Calculated properties

transition-state theory on optB88-vdW//r2SCAN+rVV10 run on bare TiN(100), reaction [CH3O]* + Mo(cht)(CO)3 → [CH3O]Mo(cht)(CO)2* + CO (Mo(cht)(CO)3 = tricarbonyl(cycloheptatriene)molybdenum) at a full inhibitor layer of trimethoxy(propyl)silane (bound by Si(nPr)(OMe)3 → SiC5H13O2* + CH3O*; 1.7 per nm²), less one molecule per cell,, 1.78 nm² cell, gas at 10 Pa (remark: not checked against measurements; a spectator ligand has slipped on or left its metal; an unconfirmed saddle; the separated products may be too high; with estimated vibrations) finished: log10 of the net turnover frequency in s⁻¹ at 150 °C, neglecting competing reactions = -7.5, log10 of the net turnover frequency in s⁻¹ at 250 °C, neglecting competing reactions = -2.8, log10 of the net turnover frequency in s⁻¹ at 350 °C, neglecting competing reactions = -1.0
HSE06-D3(BJ)//r2SCAN+rVV10 run on OH-terminated amorphous Al₂O₃ (7.2 OH nm⁻²), reaction O-H* + MoO2Cl2 → O-MoO2Cl* + HCl at a full inhibitor layer of (dimethylamino)dimethyl(octyl)silane (bound by SiMe2(nOct)(NMe2) + H* → SiC10H23* + C2H7N; 2.7 per nm²), 1.11 nm² cell (remark: not checked against measurements; an unconfirmed saddle; one patch of a glass that a learned potential made; the slab has a lower form) finished: ETS relative to the separated reactants = 0.64 eV, activation barrier relative to the adsorbed state = 1.41 eV
optB88-vdW//r2SCAN+rVV10 run on amorphous MoO₃ with 4.1 OH/nm² (model of the native oxide on Mo), reaction Ru(EtCp)2 → C14H17Ru* + H* (by C-H scission; Ru(EtCp)2 = bis(ethylcyclopentadienyl)ruthenium) at a full inhibitor layer of butanethiol (bound by BuSH + OH* → C4H9S* + H2O; 4.1 per nm²), 1.46 nm² cell (remark: not checked against measurements; a surface atom is drawn up, over an unknown barrier; one patch of a glass that a learned potential made) finished: final-state energy with products adsorbed, relative to reactants at infinite separation = 0.58 eV
r2SCAN+rVV10 run on bare Ru(0001) slab, reaction [C4H9Si]H* + Hf(NMe2)4 → [C4H9Si]Hf(NMe2)3* + HNMe2 (Hf(NMe2)4 = tetrakis(dimethylamido)hafnium) at a full inhibitor layer of butylsilane (bound by SiH3(nBu) → SiC4H10* + H2; 6.3 per nm²), less one molecule per cell,, 1.57 nm² cell (remark: not checked against measurements; from a constrained structure, not a true saddle; the reference layer relaxed to a lower form) finished: ETS relative to the separated reactants = 7.30 eV, activation barrier relative to the adsorbed state = 7.92 eV
transition-state theory on rev-vdW-DF2//r2SCAN+rVV10 run on bare Co(0001), reaction Hf(OiPr)4 → C12H27HfO4* + H* (by C-H scission; Hf(OiPr)4 = tetraisopropoxohafnium), 1.47 nm² cell, gas at 10 Pa (remark: this method missed its lab check on sticking probabilities; assumes that the H is carried off; with estimated vibrations) finished: log10 of the net turnover frequency in s⁻¹ at 150 °C, neglecting competing reactions = 4.0, log10 of the net turnover frequency in s⁻¹ at 250 °C, neglecting competing reactions = 4.1, log10 of the net turnover frequency in s⁻¹ at 350 °C, neglecting competing reactions = 4.0, log10 of the net turnover frequency in s⁻¹ at 450 °C, neglecting competing reactions = 3.6
transition-state theory on rev-vdW-DF2//r2SCAN+rVV10 run on H-terminated Si(110) (one H per top-layer Si atom), reaction Si3H8 → SiH(SiH3)2* + H* (opening one of the surface's Si-Si bonds), 1.25 nm² cell, gas at 10 Pa (remark: this method missed its lab check on sticking probabilities; with estimated vibrations) finished: log10[k(250 °C)/s⁻¹] for the adsorbed precursor state reacting = -10.6
transition-state theory on optB88-vdW//r2SCAN+rVV10 run on bare Pt(111) slab, reaction Hf(NMe2)4 → C8H23HfN4* + H* (by C-H scission; Hf(NMe2)4 = tetrakis(dimethylamido)hafnium) at a full inhibitor layer of pyridine (bound by pyridine → C5H4N* + ½ H2; 4.2 per nm²), less one molecule per cell,, 1.67 nm² cell, gas at 10 Pa (remark: not checked against measurements; with estimated vibrations) finished: kB T² d ln k/dT for the reaction from the adsorbed state at 250 °C = 0.98 eV, log10[k(250 °C)/s⁻¹] for the adsorbed precursor state reacting = -0.2, log10(k_rev/s⁻¹) at 250 °C = 5.2, log10 of the reactive uptake coefficient at 250 °C = -10.0
transition-state theory on optB88-vdW//r2SCAN+rVV10 run on bare Cu(111) slab, reaction Mo(PhEt)2 → C16H19Mo* + H* (by C-H scission; Mo(PhEt)2 = bis(ethylbenzene)molybdenum), 1.48 nm² cell, gas at 10 Pa (remark: r2SCAN+rVV10 missed its lab check on sticking probabilities; crowded by its periodic images; the adsorbed molecule is an ion; the path was followed in a higher electronic state; the saddle may be that of another motion; with estimated vibrations) finished: kB T² d ln k/dT for the reaction from the adsorbed state at 250 °C = 1.55 eV, log10[k(250 °C)/s⁻¹] for the adsorbed precursor state reacting = -1.7
transition-state theory on HSE06-D3(BJ)//r2SCAN+rVV10 run on OH-terminated amorphous SiO₂ (4.1 OH nm⁻²), reaction O-[C3H9Si]* + Co(iPr-amd)2 → O-Co(iPr-amd)* + [C3H9Si]iPr-amd (Co(iPr-amd)2 = bis(N,N'-diisopropylacetamidinato)cobalt) at a full inhibitor layer of (dimethylamino)trimethylsilane (bound by SiMe3(NMe2) + H* → SiC3H9* + C2H7N; 2.8 per nm²), 1.45 nm² cell, gas at 10 Pa (remark: not checked against measurements; a higher saddle may lie on the way; from a constrained structure, not a true saddle; one patch of a glass that a learned potential made; the slab has a lower form; with estimated vibrations) finished: log10[k(250 °C)/s⁻¹] for the adsorbed precursor state reacting = -21.8
optB88-vdW//r2SCAN+rVV10 run on bare Mo(110) slab, AlCl3 adsorbed, 1.12 nm² cell (remark: not checked against measurements) finished: E_ads of the molecule (negative = bound) = -2.62 eV
transition-state theory on r2SCAN+rVV10 run on bare W(110), reaction MoO2(acac)2 → C10H13MoO6* + H* (by C-H scission; MoO2(acac)2 = bis(acetylacetonato)dioxomolybdenum) at a full inhibitor layer of butanethiol (bound by BuSH → C4H9S* + ½ H2; 6.1 per nm²), 1.48 nm² cell, gas at 10 Pa (remark: not checked against measurements; from a constrained structure, not a true saddle; the final products' energy is unknown; with estimated vibrations) finished: log10 of the net turnover frequency in s⁻¹ at 150 °C, neglecting competing reactions = -71.4, log10 of the net turnover frequency in s⁻¹ at 250 °C, neglecting competing reactions = -58.9, log10 of the net turnover frequency in s⁻¹ at 350 °C, neglecting competing reactions = -50.4
r2SCAN+rVV10 run on hydrogen-passivated Si₀.₅Ge₀.₅(100)-(2×1) surface with a single H on every dimer atom, reaction GeCl4 → GeCl3* + Cl* (opening one of the surface's Si-Ge bonds), 1.22 nm² cell (remark: not checked against measurements; one random arrangement of the alloy; other bonds change too) finished: final-state energy with products adsorbed, relative to reactants at infinite separation = 0.34 eV
r2SCAN+rVV10 run on OH-terminated amorphous HfO₂ (6.7 OH nm⁻²), reaction acetone → C3H5O* + H* (as an enolate), 1.19 nm² cell (remark: one patch of a glass that a learned potential made) finished: dTS(H–O) of the bond formed in the reaction = 1.22 Å, dTS(O–Hf) of the bond formed in the reaction = 2.17 Å, dTS(C–H) of the bond cleaved in the reaction = 1.43 Å, TS imaginary frequency (lower bound) = 979 cm^-1
HSE06-D3(BJ)//r2SCAN+rVV10 run on Ge(100)-(2×1):H with one H per dimer atom, reaction Ge-H* + RuO4 → Ge-(RuO4·H)*, 1.28 nm² cell (remark: r2SCAN+rVV10 missed its lab check on barriers; a lower path may exist; an electron probably moves on adsorption; its electronic state is in doubt; the path was followed in a higher electronic state) finished: activation barrier relative to the adsorbed state = 0.09 eV
transition-state theory on optB88-vdW//r2SCAN+rVV10 (no better than guessing on published processes) run on Si₀.₅Ge₀.₅(100)-(2×1) surface with one Cl per dimer atom versus an amorphous SiO₂ surface with 4.1 OH per nm², initial uptake of GeCl4 with no inhibitor, precursor at 10 Pa (remark: r2SCAN+rVV10 missed its lab check on sticking probabilities; first steps on ideal surfaces, not a film's selectivity; one patch of a glass that a learned potential made; the limits are for a further step that takes 1 s or no time; the reference surface relaxed to a lower form; the slab has a lower form; this approach missed its lab check on selectivity; uptake on Cl-terminated SiGe may be too low; uptake on SiO2 may be too high) finished: lower bound on the uptake rate ratio of chlorine-terminated SiGe to SiO₂ at 400 °C (in orders of magnitude) = -14.2, lower bound on the uptake rate ratio of chlorine-terminated SiGe to SiO₂ at 500 °C (in orders of magnitude) = -14.0, lower bound on the uptake rate ratio of chlorine-terminated SiGe to SiO₂ at 600 °C (in orders of magnitude) = -13.8, upper bound on log₁₀[r_uptake(Cl-terminated SiGe)/r_uptake(SiO₂)] at T = 400 °C = -12.8, upper bound on log₁₀[r_uptake(Cl-terminated SiGe)/r_uptake(SiO₂)] at T = 500 °C = -11.0, upper bound on log₁₀[r_uptake(Cl-terminated SiGe)/r_uptake(SiO₂)] at T = 600 °C = -9.7
transition-state theory on ωB97M-V//r2SCAN+rVV10 run on amorphous Si₃N₄ slab terminated by F (4.3 per nm²) and NH (4.3 per nm²), reaction N-H* + Ru(PhEt)(Et-chd) → N-Ru(PhEt)(Et-chd·H)* (Ru(PhEt)(Et-chd) = (1-ethyl-1,4-cyclohexadiene)(ethylbenzene)ruthenium), 1.16 nm² cell, gas at 10 Pa (remark: r2SCAN+rVV10 missed its lab check on sticking probabilities; a lower path may exist; crowded by its periodic images; its edge-sharing tetrahedra may be unusually reactive; one patch of a glass that a learned potential made; the saddle may be that of another motion; the slab has a lower form; with estimated vibrations) finished: log10[k(250 °C)/s⁻¹] for the adsorbed precursor state reacting = -6.5
optB88-vdW//r2SCAN+rVV10 run on amorphous WO3 with 4.1 OH per nm² (a model of tungsten's native oxide), carrying the product of O-H* + Ru(acac)3 → O-Ru(acac)2* + Hacac, reaction Ru(acac)2* + H2 → RuH(acac)* + Hacac, 1.46 nm² cell (remark: not checked against measurements; an approximate top, which may be no true saddle; an unconfirmed saddle; one patch of a glass that a learned potential made; the precursor's own reaction is doubtful) finished: activation barrier relative to the adsorbed state = 1.46 eV, ETS relative to the separated reactants = 1.34 eV
optB88-vdW//r2SCAN+rVV10 run on bare WC(0001), ending in W, reaction Hf(NEtMe)4 → C12H31HfN4* + H* (by C-H scission; Hf(NEtMe)4 = tetrakis(ethylmethylamido)hafnium), 0.88 nm² cell (remark: r2SCAN+rVV10 missed its lab check on barriers; crowded by its periodic images) finished: ETS relative to the separated reactants = -3.12 eV
transition-state theory on r2SCAN+rVV10 run on bare C54 TiSi₂(001) surface, reaction Hf(NMe2)4 → C8H23HfN4* + H* (by C-H scission; Hf(NMe2)4 = tetrakis(dimethylamido)hafnium) at a full inhibitor layer of butanethiol (bound by BuSH → C4H9S* + H*; 5.1 per nm²), 1.57 nm² cell, gas at 10 Pa (remark: not checked against measurements; a higher saddle may lie on the way; a product has no bond to the surface, and might desorb; an unconfirmed saddle; assumes that the H is carried off; the slab has a lower form; with estimated vibrations) finished: log10 of the net turnover frequency in s⁻¹ at 150 °C, neglecting competing reactions = -38.8, log10 of the net turnover frequency in s⁻¹ at 250 °C, neglecting competing reactions = -32.8, log10 of the net turnover frequency in s⁻¹ at 350 °C, neglecting competing reactions = -28.7
RPBE//r2SCAN+rVV10 run on bare cubic TaN(100), distorted, reaction aniline → NHPh* + H* (by N-H scission, with the H going to the surface's N), 1.54 nm² cell (remark: not checked against measurements; a structure isn't fully relaxed; its electronic state is in doubt; the ideal slab's distortion is peculiar to this cell) finished: E(adsorbed products) − E(separated reactants), with the surface annealed = -0.21 eV